When In-Ga-Zn oxide (amorphous, 4:1:1 metal atomic ratio) (defect-free) is calculated with r2SCAN ΔSCF (remark: such values missed their lab check; a learned potential made the glass), the change in mean BE(O 1s) − BE(Ga 2p), quenched minus crystalline β-Ga₂O₃, mean of 7 quenched samples is -0.44 eV, the shift in the mean O 1s − Ga 2p binding-energy difference vs. crystalline β-Ga₂O₃, minimum over 7 quenched samples is -0.57 eV, the change in the mean O 1s − Ga 2p binding-energy difference relative to crystalline β-Ga₂O₃, highest of 7 quenched samples is -0.32 eV, the between-sample variability (1 s.d.) of the shift in the mean O 1s binding energy referenced to Ga 2p, for 7 quenched samples is 0.08 eV, the change in mean BE difference (O 1s minus In 3d) relative to crystalline In₂O₃, 7-sample quench average is 0.00 eV and the lowest value over 7 quenched samples of the change in the mean O 1s less In 3d binding-energy difference relative to crystalline In₂O₃ is -0.09 eV. When the etch step (*Si)2(*SiH)SiH + CF3(g) → (*Si)2(*SiH)Si• + CHF3(g) (CF3• taking H) on Si(100)-(2×1), with one H on each dimer atom (1.18 nm² cell) is calculated with transition-state theory on HSE06-D3(BJ)//r2SCAN+rVV10 with a ωB97M-V cluster correction (remark: r2SCAN+rVV10 missed its lab check on barriers; semilocal DFT tends to lower or remove radicals' barriers), the log10 reaction rate (s⁻¹ per free site, from gas, 1 Torr, 25 °C) is 2.6, the log10 reaction rate (s⁻¹ per free site, from gas, 1 Torr, 250 °C) is 2.7, the log10 reaction rate (s⁻¹ per free site, from gas, 1 Torr, 600 °C) is 2.9 and the base-10 logarithm of the first-order rate constant in s⁻¹ for reaction of the adsorbed reactant at 25 °C is 11.0. When N substituting for O near the a-HfO₂/a-InGaZn₄O₇ interface (5.5 Å into the amorphous HfO2 from interface 2, at a site bonded to 4 Hf, Fermi level at the VBM of amorphous InGaZn4O7, against N2 molecules and O2 molecules) is calculated with r2SCAN (remark: one site in one model; not checked against measurements), the defect formation energy E_f for q = 0 is 5.55 eV and the defect formation energy E_f for q = -1 is 6.35 eV. When (100) cleavage through a layer of substitutional Zn on Mo sites in cubic Mo in Im3̄m, cubic (zinc sheet concentration 2.52/nm², equivalent to 1 in every 4 primitive planar cells, neutral supercell, split at an interlayer distance of 1.58 Å) is calculated with r2SCAN (remark: not checked against measurements; r2SCAN probably overstates the clean faces' magnetism), the relaxed cleavage energy (sum over both faces) is 6.03 J/m². When an arsenic substitutional on nitrogen paired with a beryllium substitutional on gallium in hexagonal GaN (charge 0, spin 1/2, about Cs symmetry, nucleus: N with 1 Be at 1.73 Å and 3 Ga at 1.95 to 1.97 Å, 2.99 Å from the atom with the most spin, mean of 2 alike) is calculated with HSE06, the a_iso(¹⁴N) is 12.0 MHz, the ¹⁴N dipolar HFCC A_dip (A∥ = A_iso + 2A_dip) is 3.72 MHz, the CQ(¹⁴N) is -0.91 MHz, the EFG asymmetry parameter η is 0.64, the net spin within the atom's Voronoi cell is 0.072 electrons and the atomic s spin population ρs (PAW sphere) is 0.005 electrons. When vanadium (V, which isn't a vacancy) on Hf's site in monoclinic HfO2 in P21/c (charge +2, spin 1/2, about C1 symmetry, nucleus: Hf with 7 O at 2.02 to 2.21 Å, 2.19 Å from the atom with the most spin) is calculated with PBEsol on HSE06 geometries (remark: hardly checked against measurements for such a metal; a lower, rearranged state exists; the isotropic part lacks core polarization), the A_iso(¹⁷⁷Hf) is -12.7 MHz and the ¹⁷⁷Hf anisotropic hyperfine parameter b (A∥ = a + 2b) is -0.53 MHz. When the reaction H2* + F* → HF* + H* on Si-terminated ZrSi2(021) (axes c < a < b) is calculated with optB88-vdW//rev-vdW-DF2 (remark: the same calculation in rev-vdW-DF2 missed its lab check), the activation barrier from reactants adsorbed at infinite separation is 1.16 eV. When a C atom (in CH3In; bonded to 3 H and In) of the adsorbed product of the step O-H* + O-InMe2* → (O)2InMe* + CH4 (earlier: InMe3 binds at O-H and loses Me as CH4) on hydroxylated wurtzite ZnO(0001), with 5.6 bridging OH per nm² (coverage 0.92 per nm²) is calculated with r2SCAN+rVV10 (remark: the slab has an unscreened polarization field; the product may have lower forms), the bond length d(C-H) is 1.09 Å, the bond length d(C-In) is 2.15 Å and the vertical distance above the highest heavy atom of the adsorbate-free surface is 3.4 Å. When the reaction Rh(C2H4)2(acac)* → Rh(C2H4)(acac)* + C2H4* on Rh(111) precovered with 11.4 Al per nm² (1.57 nm² cell, acac: acetylacetonate) is calculated with harmonic transition-state theory on RPBE//rev-vdW-DF2 (remark: the surface itself rearranges; it may split as it lands; the layer has a lower arrangement that the search missed; the barrier may be far too high, as the path may not begin at the reactant's lowest pose; the search may have missed a lower arrangement of the layer; may be too fast, as any rise to the separated fragments isn't counted), the log10 of the forward rate coefficient in s⁻¹ at 200 °C is 3.4, the log10 of the forward rate coefficient in s⁻¹ at 300 °C is 5.3 and the log10 of the forward rate coefficient in s⁻¹ at 400 °C is 6.6. We ran r2SCAN+rVV10 on a bilayer of α-In2Se3-type Al2Se3 (fourfold side down) in AbBcA BcCaB stacking (sites lettered from the bottom, anions in capitals) (remark: not checked against measurements; rough, as the gap is nearly or fully closed) and found that its Ev relative to the top-surface vacuum level (maximum at k = 0.24 × ΓM from Γ) is -6.854 eV, its share of the VBM partial charge density in layer 1 from the bottom is 0.00 %, its share of the VBM partial charge density in layer 2 from the bottom is 100 %, its energy of the conduction band bottom at M with the top-side vacuum level set to zero is -6.709 eV, its proportion of the conduction-band-edge state localised in layer 1 from the bottom is 99 % and its proportion of the conduction-band-edge state localised in layer 2 from the bottom is 1 %. We ran r2SCAN on a Ga atom (bonded to 5 O; 3.90 Å from the defect) at interstitial H (charge -1; as H on metal; nearest metals Ga at 1.6 Å, Ga at 1.6 Å, Ga at 2.5 Å, Ga at 3.1 Å and Ga at 3.3 Å) in amorphous In-Ga-Zn oxide (In:Ga:Zn = 1:4:1) (remark: such values missed their lab check; a learned potential made the glass; usually not the lowest form at this charge; includes a lasting rearrangement of the glass) and found that its quadrupole interaction constant C_Q of the ⁷¹Ga nucleus is 5.8 MHz and its EFG asymmetry parameter η is 0.88. When the reaction CoCp2(g) + 20 N2O(g) → Co(s) + 10 CO2(g) + 5 H2(g) + 20 N2(g) is calculated with ωB97M-V with measured sublimation enthalpies (remark: this method missed its lab check), the change in enthalpy on reaction, ΔH, at 298 K is -61.80 eV. We ran RPBE on rescaled rev-vdW-DF2 geometries on H substituted for one Ti atom 2.2 Å below the TiN(100) surface (H at the vacancy edge, cost of creating the vacancy included) (remark: the same calculation in rev-vdW-DF2 missed its lab check on pure metals; reference state: run without spin, though it may be magnetic) and found that its segregation energy E_seg with respect to the same type of site at a depth of 4.2 Å (negative if this site is favoured) is -0.57 eV. We ran RPBE//rev-vdW-DF2 on Ir(acac)(CO)₂(ads) → Ir(CO)₂(ads) + acac(ads) on Ir(211) at a precoverage of 5.5 H nm⁻² (1.82 nm² cell, acac: acetylacetonate) (remark: an adsorbed state may be short-lived) and found that its ETS − EIS, with the adsorbed reactant as initial state is 0.12 eV. We ran LAK on r2SCAN geometries on a Ga atom (bonded to 4 O; 3.90 Å from the defect) at an O vacancy holding one H (charge +1; as H on metal; the missing O was bonded to 3 In and 1 Ga; nearest metals In at 2.1 Å, Ga at 2.2 Å, In at 2.2 Å, In at 2.5 Å and In at 3.4 Å) in a-In-Ga-O (cation ratio In:Ga = 3:1) (remark: such values missed their lab check; a learned potential made the glass) and found that its quadrupole interaction constant C_Q of the ⁷¹Ga nucleus is -15.4 MHz. We ran RPBE//rev-vdW-DF2 on the reaction HCl* → Cl* + H* on Si-terminated NbSi2(10-12) precovered with 9.1 Cl per nm² (1.53 nm² cell) (remark: the surface itself rearranges; the layer rearranges into a lower form than its reference; the layer has a lower arrangement that the search missed; counts from the reactant's rearranged layer; the search may have missed a lower arrangement of the layer; may include a further rebuilding of the surface) and found that its ETS − EIS, with the adsorbed reactant as initial state is 1.44 eV. When a Si dangling bond (backed by three Si, a centre of the Pb family) near the interface of Si₀.₇₅Ge₀.₂₅(110)/SiO₂ interface with Si₀.₇₅Ge₀.₂₅ pseudomorphically strained to Si (0.7 Å into the Si0.75Ge0.25 from interface 2, total charge 0, reaction: Si-H + H2O → Si-OH + H2) is calculated with r2SCAN + harmonic transition-state theory (remark: one path at one site in one model; the bonds that change differ from those named; the products have a lower arrangement; only H's modes are counted, with one too many at the saddle; no tunnelling; not checked against measurements), the hydrogen-to-deuterium isotope effect on the backward reaction rate at 125 °C is 1.1 and the hydrogen-to-deuterium isotope effect on the backward reaction rate at 400 °C is 1.1. We ran PBEsol at r2SCAN's lattice on a nitrogen substitutional on oxygen paired with a nitrogen substitutional on oxygen in hexagonal La₂O₃ (+4 charge state, O site with coordination number 4, point group Ci, pseudo-C2h) and found that its N–N bond length at the defect is 1.126 Å. We ran rev-vdW-DF2 on the band of the torsion of OH bonded to Si (one mode per cell) at the reacting site after the step O-H* + O-Hf(OH)3* → (O)2Hf(OH)2* + H2O (earlier: HfCl4 binds at O-H and loses Cl as HCl, then H2O replaces the grafted group's Cl with OH, releasing HCl (three times)) on a-SiO₂ (4.1 OH/nm²) (A_cell = 1.5 nm²) (remark: such values missed their lab check in r2SCAN+rVV10; one small patch, and a learned potential made the glass; the product may have lower forms) and found that its ω_harm is 797 cm^-1. We ran r2SCAN with HSE06 band edges on an erbium substitutional on niobium in ferroelectric LiNbO₃ (remark: a further charge may be stable) and found that its maximum stable charge state, q_max is 0.00 e and its lowest thermodynamically stable charge state is -2 e. We ran r2SCAN+rVV10 on the reaction In-O + H2S → In-SH + H-O of one molecule with one In-O bond in InGaZnO₄ (amorphous) (transition state, at a typical 2.12 Å In–O bond, attacked In bonded to 5 O, leaving O to 4 In at 90°, 99° and 117° to the bond) (remark: a learned potential made the glass; other bonds change too; the attacked bond doesn't fully break) and found that its imaginary normal-mode frequency with the remainder of the glass matrix immobilized is 689 cm^-1, its interatomic distance from the attacked In center to the leaving-group O is 2.24 Å, its interatomic distance from the attacked In center to the S of the reacting molecule is 2.95 Å, its separation between the incoming molecule's S and the transferred H is 1.55 Å and its r(leaving O···transferred H) is 1.34 Å. When the reaction Cr(CO)6 → Cr(CO)5* + CO (neutral ligand's displacement) on hydroxylated α-Al2O3(0001), with 15.3 bridging OH per nm² (1.37 nm² cell) is calculated with HSE06-D3(BJ)//r2SCAN+rVV10 (remark: not checked against measurements), the E_ads before reaction (negative = bound) is -0.54 eV, the energy of the separated products relative to the separated reactants is 0.44 eV, the reaction energy to the adsorbed product state, referenced to the separated reactants, before desorption is 0.19 eV and the energy needed to release the adsorbed product into the gas phase is 0.25 eV. We ran r2SCAN+rVV10 on the removal of one surface atom as CF4(g) on initially bare 4H-SiC(112̄0) after adsorption of 11.2 F per nm² (A = 1.07 nm² per surface cell) (remark: not checked against measurements; a rebuilt layer, which a real surface needn't reach; an upper bound) and found that its ΔE_removal at the most favorable site found, with any ligands drawn from the surface is 9.86 eV. We ran LAK on r2SCAN geometries on Si₃Ge:Mn (P-4m2, [Mn] = 7.5×10²⁰ cm⁻³, 2.08% of Si sites) (ordered alloy, periodic neutral dopants, site beside 2 Si and 2 Ge, undoped r2SCAN lattice, site symmetry mm2, no SOC) (remark: not checked against measurements; another form is close in energy, and other methods may prefer it; its carriers are neither clearly free nor bound) and found that its CBM shift upon doping, with host-core alignment is 0.058 eV, its CBM spectral weight is 92 %, its Mn-projected weight of the conduction-band edge is 2.7 % and its minority-minus-majority spin splitting of the conduction band minimum (CBM) is -0.029 eV.